crystal  system  theory  remark  result
NiAl(110) (clean surface)  surface Ni atom (bonded to 6 Al and 4 Ni, and to Si of the adsorbate; 0.2 Å below the adsorbate-free surface's top heavy atom) beside reacted SiI4 (split into Si (on Al and Ni) and 4 × I (on Al and Ni)), surface concentration Γ = 1.08 nm⁻²  r2SCAN ΔSCF on r2SCAN+rVV10 geometries  its lab check passed, but had no case like this; other products may be lower  Ni 2p3/2 XPS peak position on a Fermi-referenced binding-energy scale calibrated with one measured line 853.07 eV; Ni 2p3/2 binding energy shift relative to the substrate peak 0.20 eV; initial-state Ni 2p3/2 chemical shift referenced to the substrate signal 0.26 eV; final-state term of ΔEB(Ni 2p3/2) relative to the substrate peak -0.06 eV
clean NiSi(010) surface (indexed in Pnma with b as the shortest axis)  surface Ni atom (bonded to 4 Si, and to C of the adsorbate; level with the adsorbate-free surface's top heavy atom) beside reacted acetic acid (split into C2H3O (on Ni and Si) and OH (on Si)), surface concentration Γ = 0.89 nm⁻²  r2SCAN ΔSCF on r2SCAN+rVV10 geometries  its lab check passed, but had no case like this; the thin slab distorts; the surface is metastable, as it has a lower form; its calibration, in a metal, may not carry over; other products may be lower  Ni 2p3/2 XPS peak position on a Fermi-referenced binding-energy scale calibrated with one measured line 852.96 eV